1. a free-standing (100) film of 6 cation layers cut from monoclinic (P21/c) HfO2, at -3% biaxial strain, bare: r²SCAN+rVV10 (remark: not checked against measurements; the k-mesh can miss a band edge) bulk-referenced electron affinity (average of the two surfaces) 2.96 eV
2. a regular O atom near the interface of amorphous HfO2 on amorphous InGaZnO4, 1.8 Å into the amorphous HfO2 from interface 1, total charge +1, reaction: O-H → H on another O, sought towards the channel's middle: r2SCAN (remark: one path at one site in one model; not checked against measurements) forward activation energy 0.28 eV, reverse activation energy 0.53 eV, reaction energy (negative = exothermic) -0.25 eV
3. Li3In2 (space group R-3m), r2SCAN structure: PBEsol product of bulk resistivity and electron mean free path for current along a, with constant mean free path 15.3 ×10⁻¹⁶ Ω m², ρλ along the c axis at constant λ 21.8 ×10⁻¹⁶ Ω m², ratio λ/⟨σ⟩ of mean free path to direction-averaged conductivity (constant λ) 17.0 ×10⁻¹⁶ Ω m²
4. gas-phase dissociation BMeCl2 → BMeCl + Cl: PBE0-D3(BJ)//ωB97X-D3(BJ) (remark: not checked against measurements) bond cleavage energy at 0 K 5.14 eV
5. HfF4 adsorbate on a dried a-SiO2 slab with strained, exposed Si and 1.4 free OH groups/nm², coverage 0.69 × 10¹⁴ cm⁻², molecular state: HSE06-D3//r²SCAN+rVV10 (remark: the same calculation in r2SCAN+rVV10 missed its lab check; partly dissociated, with a bond stretched by over 18%; one small patch, and a learned potential made the glass; the surface is metastable, as it has a lower form; at best metastable, as a reacted form is lower in r2SCAN+rVV10) adsorbate binding energy E_b (more negative = stronger binding) -2.34 eV
6. layered hexagonal (held flat) AlN with Gd on 16.7% of the cation sites, clamped to the wurtzite phase's (0001) plane at -3% biaxial strain, one quasi-random Al40Gd8N48 cell: PBEsol (remark: not checked against measurements) energy above the wurtzite film 531.8 meV per formula unit
7. hafnon (HfSiO4), titanium replacing hafnium (Ti_Hf): r2SCAN (remark: the spin is unsure) number of unpaired electrons in the 0 charge state 0.0, number of unpaired electrons in the -1 charge state 1, number of unpaired electrons in the -2 charge state 2, local magnetic moment on the Ti atom in charge state -1, within its PAW sphere 0.92 μB, local magnetic moment on the Ti atom in charge state -2, within its PAW sphere 1.67 μB
8. pyrrole adsorbed on bare anatase TiO2(101), coverage 0.86 × 10¹⁴ cm⁻², molecular state: r²SCAN+rVV10 surface deformation energy 0.16 eV, deformation energy of the adsorbate 0.04 eV, interaction energy of the strained adsorbate and surface in the distortion/interaction analysis -1.08 eV, nonlocal vdW term of the adsorption energy -0.33 eV